First-principles data

With DFT (r2SCAN), we obtain for the (111) surface plane of Ni2N (dinickel nitride) (space group Pnnm, #58) a work function of 5.25 eV.

With DFT (r2SCAN), we obtain for the (111) surface of Hf2O (space group Pnnm) a work function of 3.77 eV.

With DFT (r2SCAN), we obtain for the (210) surface plane of intermetallic Ti2MoIr (space group Fm-3m, #225) a work function of 3.99 eV.

With DFT (r2SCAN), we obtain for the (100) surface plane of spinel LiTi2O4 (space group Fd-3m, #227) a work function of 2.58 eV.

With DFT (r2SCAN), we obtain for the (100) surface plane of palladium selenide (Pd5Se2) (space group C2/c, #15) a work function of 5.04 eV.

Calculations on the (100) surface of CuTeSe (space group P213) with RPBE yield a work function of 4.78 eV.

With DFT (r2SCAN), we obtain for the (10-12) surface plane of calcium hafnium nitride (CaHf2N3) (space group P-3m1, #164) a work function of 1.75 eV.

With DFT (PBEsol), we obtain for the (112) surface plane of Cr3C2 (trichromium dicarbide) (space group Pnma, #62) (NSP calculation) a work function of 4.70 eV.

Calculations on the (0001) surface plane of scandium indium selenide (ScIn2Se4) (space group R-3m, #166) with r2SCAN+rVV10 yield a work function of 3.95 eV.

Calculations on the (210) surface of Mo3Ir (space group Pm-3n) with DFT (PBEsol) yield a work function of 4.58 eV.

With DFT (r2SCAN), we obtain for the (110) surface plane of intermetallic Ti2TcCo (space group Fm-3m, #225) a work function of 4.51 eV.

Calculations on the (331) surface of Os (space group Fm-3m) with DFT (r2SCAN) yield a work function of 4.76 eV. Experiment gives Os (P63/mmc) a work function of 5.93 eV (Richardson value, thermionic emission).